{"compound": "Sn₃Pt₂Sr₂", "space_group": "C2/m", "method": "r2SCAN", "field gradient Vzz (Sr) [×10²¹ V/m²]": -5.62, "field gradient's asymmetry (Sr)": 0.74, "quadrupole coupling size (Sr) [MHz]": 41.5, "highest NQR line (Sr) [MHz]": 6.59}
{"compound": "Ga₃AuAg₄", "space_group": "I4/mmm", "method": "r2SCAN", "field gradient Vzz (Ag) [×10²¹ V/m²]": 1.40, "field gradient's asymmetry (Ag)": 0.88}
{"compound": "KZn2Cl5", "space_group": "P21/m", "method": "r2SCAN+rVV10", "field gradient Vzz (K) [×10²¹ V/m²]": -1.32, "field gradient's asymmetry (K)": 0.88, "quadrupole coupling size (K) [MHz]": 1.92, "highest NQR line (K) [MHz]": 1.08, "field gradient Vzz (Zn) [×10²¹ V/m²]": -5.41, "field gradient's asymmetry (Zn)": 0.53}
{"compound": "UBa₂K₂S₆", "space_group": "C2/m", "method": "r2SCAN+rVV10", "field gradient Vzz (K) [×10²¹ V/m²]": -1.07, "field gradient's asymmetry (K)": 0.64, "quadrupole coupling size (K) [MHz]": 1.55, "highest NQR line (K) [MHz]": 0.828, "field gradient Vzz (Ba) [×10²¹ V/m²]": 7.99, "field gradient's asymmetry (Ba)": 0.42}
{"compound": "stannite Cu2HgGeS4", "space_group": "I-42m", "method": "r2SCAN", "field gradient Vzz (Cu) [×10²¹ V/m²]": -0.60, "field gradient's asymmetry (Cu)": 0.00, "quadrupole coupling size (Cu) [MHz]": 3.19, "highest NQR line (Cu) [MHz]": 1.59, "field gradient Vzz (Ge) [×10²¹ V/m²]": -1.08, "field gradient's asymmetry (Ge)": 0.00}
{"compound": "InRh₆La₁₂", "space_group": "Im-3", "method": "r2SCAN", "field gradient Vzz (In) [×10²¹ V/m²]": 0.00}
{"compound": "CdNpTiO6", "space_group": "P-31c", "method": "r2SCAN+U", "field gradient Vzz (Cd) [×10²¹ V/m²]": 0.68, "field gradient's asymmetry (Cd)": 0.00, "field gradient Vzz (Ti) [×10²¹ V/m²]": 1.83, "field gradient's asymmetry (Ti)": 0.00, "quadrupole coupling size (Ti) [MHz]": 10.9, "highest NQR line (Ti) [MHz]": 2.34}
{"compound": "CsCaBiI6", "space_group": "P312", "method": "r2SCAN+rVV10", "field gradient Vzz (I) [×10²¹ V/m²]": 32.8, "field gradient's asymmetry (I)": 0.41, "quadrupole coupling size (I) [MHz]": 545, "highest NQR line (I) [MHz]": 158}
{"compound": "Ni₂CuSbO₆", "space_group": "P1", "method": "r2SCAN+U", "field gradient Vzz (Cu) [×10²¹ V/m²]": -21.9, "field gradient's asymmetry (Cu)": 0.08, "quadrupole coupling size (Cu) [MHz]": 116, "highest NQR line (Cu) [MHz]": 58.3, "field gradient Vzz (Sb) [×10²¹ V/m²]": -3.19, "field gradient's asymmetry (Sb)": 0.77}
{"compound": "Am2TaVO6", "space_group": "P21/c", "method": "r2SCAN+U", "field gradient Vzz (Ta) [×10²¹ V/m²]": -3.40, "field gradient's asymmetry (Ta)": 0.52, "quadrupole coupling size (Ta) [MHz]": 261, "highest NQR line (Ta) [MHz]": 54.3, "field gradient Vzz (V) [×10²¹ V/m²]": 0.45, "field gradient's asymmetry (V)": 0.94}
{"compound": "D022 Pd₃Nb", "method": "r2SCAN", "field gradient Vzz (Nb) [×10²¹ V/m²]": -2.28, "field gradient's asymmetry (Nb)": 0.00, "quadrupole coupling size (Nb) [MHz]": 17.7, "highest NQR line (Nb) [MHz]": 2.95}
{"compound": "FeNaI₄", "space_group": "I-4", "method": "r2SCAN+U+rVV10", "field gradient Vzz (Na) [×10²¹ V/m²]": 0.32, "field gradient's asymmetry (Na)": 0.00, "quadrupole coupling size (Na) [MHz]": 0.815, "highest NQR line (Na) [MHz]": 0.408, "field gradient Vzz (Fe) [×10²¹ V/m²]": 2.26, "field gradient's asymmetry (Fe)": 0.00}
{"compound": "Ba₃C₂N₄", "space_group": "Immm", "method": "r2SCAN", "field gradient Vzz (C) [×10²¹ V/m²]": -3.24, "field gradient's asymmetry (C)": 0.08, "field gradient Vzz (N) [×10²¹ V/m²]": 1.61, "field gradient's asymmetry (N)": 0.93, "quadrupole coupling size (N) [MHz]": 0.796, "highest NQR line (N) [MHz]": 0.781}
{"compound": "ReCa₂NaN₄", "space_group": "Pmn2₁", "method": "r2SCAN", "field gradient Vzz (Na) [×10²¹ V/m²]": 0.173, "field gradient's asymmetry (Na)": 0.24, "quadrupole coupling size (Na) [MHz]": 0.436, "highest NQR line (Na) [MHz]": 0.220, "field gradient Vzz (Ca) [×10²¹ V/m²]": 2.26, "field gradient's asymmetry (Ca)": 0.79}
{"compound": "Wadsley–Roth Nb₉O₂₅P", "space_group": "I-4", "method": "r2SCAN", "field gradient Vzz (P) [×10²¹ V/m²]": 1.80, "field gradient's asymmetry (P)": 0.00}
{"compound": "RhAs₃", "space_group": "Im-3", "method": "r2SCAN", "field gradient Vzz (Rh) [×10²¹ V/m²]": -2.41, "field gradient's asymmetry (Rh)": 0.00, "field gradient Vzz (As) [×10²¹ V/m²]": -14.1, "field gradient's asymmetry (As)": 0.64, "quadrupole coupling size (As) [MHz]": 106, "highest NQR line (As) [MHz]": 56.5}
{"compound": "TaInF₆", "space_group": "P1", "method": "r2SCAN", "field gradient Vzz (In) [×10²¹ V/m²]": 2.27, "field gradient's asymmetry (In)": 0.20, "quadrupole coupling size (In) [MHz]": 42.3, "highest NQR line (In) [MHz]": 7.02, "field gradient Vzz (Ta) [×10²¹ V/m²]": -4.46, "field gradient's asymmetry (Ta)": 0.16}
{"compound": "Co₂Mg₃La₂", "space_group": "C2/m", "method": "r2SCAN", "field gradient Vzz (La) [×10²¹ V/m²]": 2.96, "field gradient's asymmetry (La)": 0.94, "quadrupole coupling size (La) [MHz]": 14.8, "highest NQR line (La) [MHz]": 2.86, "field gradient Vzz (Co) [×10²¹ V/m²]": -2.62, "field gradient's asymmetry (Co)": 0.59}
{"compound": "ZnPd₄La₂Si₃", "space_group": "P-4m2", "method": "r2SCAN", "field gradient Vzz (La) [×10²¹ V/m²]": -4.62, "field gradient's asymmetry (La)": 0.01, "quadrupole coupling size (La) [MHz]": 23.0, "highest NQR line (La) [MHz]": 4.94, "field gradient Vzz (Zn) [×10²¹ V/m²]": 4.02, "field gradient's asymmetry (Zn)": 0.00}
{"compound": "CsSnSbSe3", "space_group": "P21/m", "method": "r2SCAN+rVV10", "field gradient Vzz (Sb) [×10²¹ V/m²]": -4.63, "field gradient's asymmetry (Sb)": 0.07, "quadrupole coupling size (Sb) [MHz]": 60.8, "highest NQR line (Sb) [MHz]": 18.2}
{"compound": "Fe₂CuSe₄", "space_group": "Fd-3m", "method": "r2SCAN", "field gradient Vzz (Cu) [×10²¹ V/m²]": 0.09, "field gradient's asymmetry (Cu)": 0.00, "quadrupole coupling size (Cu) [MHz]": 0.471, "highest NQR line (Cu) [MHz]": 0.236, "field gradient Vzz (Fe) [×10²¹ V/m²]": -6.31, "field gradient's asymmetry (Fe)": 0.80}
{"compound": "SnAlV₆", "space_group": "Pm-3", "method": "r2SCAN", "field gradient Vzz (V) [×10²¹ V/m²]": 1.70, "field gradient's asymmetry (V)": 0.95, "quadrupole coupling size (V) [MHz]": 2.14, "highest NQR line (V) [MHz]": 0.414, "field gradient Vzz (Al) [×10²¹ V/m²]": 0.46, "field gradient's asymmetry (Al)": 0.00}
{"compound": "AgCuBa₂Sb₂", "space_group": "P-6m2", "method": "r2SCAN+rVV10", "field gradient Vzz (Ba) [×10²¹ V/m²]": -2.09, "field gradient's asymmetry (Ba)": 0.00, "quadrupole coupling size (Ba) [MHz]": 11.9, "highest NQR line (Ba) [MHz]": 5.96, "field gradient Vzz (Cu) [×10²¹ V/m²]": 7.53, "field gradient's asymmetry (Cu)": 0.00}
{"compound": "BaRhS2", "space_group": "Cmcm", "method": "r2SCAN+rVV10", "field gradient Vzz (Ba) [×10²¹ V/m²]": -7.91, "field gradient's asymmetry (Ba)": 1, "quadrupole coupling size (Ba) [MHz]": 45.2, "highest NQR line (Ba) [MHz]": 26.0, "field gradient Vzz (Rh) [×10²¹ V/m²]": -3.01, "field gradient's asymmetry (Rh)": 0.78}
{"compound": "YNi4ZnSn2", "space_group": "R-3m", "method": "r2SCAN", "field gradient Vzz (Sn) [×10²¹ V/m²]": 9.87, "field gradient's asymmetry (Sn)": 0.00}
{"compound": "ZrHfCa₂O₆", "space_group": "P2₁/c", "method": "r2SCAN", "field gradient Vzz (Ca) [×10²¹ V/m²]": -2.54, "field gradient's asymmetry (Ca)": 0.33, "quadrupole coupling size (Ca) [MHz]": 2.51, "highest NQR line (Ca) [MHz]": 0.531, "field gradient Vzz (Hf) [×10²¹ V/m²]": 5.58, "field gradient's asymmetry (Hf)": 0.53}
{"compound": "Y₃LaS₆", "space_group": "P2₁/m", "method": "r2SCAN", "field gradient Vzz (La) [×10²¹ V/m²]": -3.72, "field gradient's asymmetry (La)": 0.49, "quadrupole coupling size (La) [MHz]": 18.5, "highest NQR line (La) [MHz]": 3.87}
{"compound": "Pa₂CaBa₃N₆", "space_group": "C2/m", "method": "r2SCAN", "field gradient Vzz (Ca) [×10²¹ V/m²]": 3.14, "field gradient's asymmetry (Ca)": 0.50, "quadrupole coupling size (Ca) [MHz]": 3.10, "highest NQR line (Ca) [MHz]": 0.648}
{"compound": "Cu₄Pd₄Ba₃", "space_group": "I-43m", "method": "r2SCAN", "field gradient Vzz (Ba) [×10²¹ V/m²]": -12.1, "field gradient's asymmetry (Ba)": 0.00, "quadrupole coupling size (Ba) [MHz]": 68.9, "highest NQR line (Ba) [MHz]": 34.5, "field gradient Vzz (Pd) [×10²¹ V/m²]": -10.7, "field gradient's asymmetry (Pd)": 0.00}
{"compound": "SnZr₂C MAX phase", "space_group": "P6₃/mmc", "method": "r2SCAN", "field gradient Vzz (C) [×10²¹ V/m²]": 0.13, "field gradient's asymmetry (C)": 0.00}
{"compound": "CsGaCl4", "space_group": "Pnma", "method": "r2SCAN+rVV10", "field gradient Vzz (Cs) [×10²¹ V/m²]": -3.75, "field gradient's asymmetry (Cs)": 0.12, "quadrupole coupling size (Cs) [MHz]": 0.311, "highest NQR line (Cs) [MHz]": 0.066, "field gradient Vzz (Ga) [×10²¹ V/m²]": -0.95, "field gradient's asymmetry (Ga)": 0.61}
{"compound": "CH4FMgNa3O7P2", "space_group": "P21/m", "method": "r2SCAN+rVV10", "field gradient Vzz (F) [×10²¹ V/m²]": 2.88, "field gradient's asymmetry (F)": 0.68}